Calculated properties

r2SCAN meta-GGA run on Cd4OF6 (space group P42/nmc), neutral Cd self-interstitial, 44-atom host supercell finished: maximum host-atom displacement Δr_max = 0.310 Å
r2SCAN meta-GGA run on Hg2CdS3 (space group I-4m2), neutral S self-interstitial, 30-atom host supercell finished: maximum host-atom displacement Δr_max = 1.058 Å
r2SCAN meta-GGA run on Nb3TiC2N2 (space group I4/mmm), neutral N self-interstitial, 32-atom host supercell finished: maximum host-atom displacement Δr_max = 0.449 Å
r2SCAN meta-GGA run on Ga2In6Sr (space group P4/mmm), neutral H interstitial, 36-atom host supercell finished: maximum host-atom displacement Δr_max = 0.246 Å